Simulation summary

## Hf3TiAu6 [Amm2]
DFT (PBEsol) results
formation energy: -0.5 eV/atom

## GaAl<sub>4</sub>AsSb<sub>4</sub> [R3m]
DFT (PBEsol) results
formation energy: -0.1 eV/atom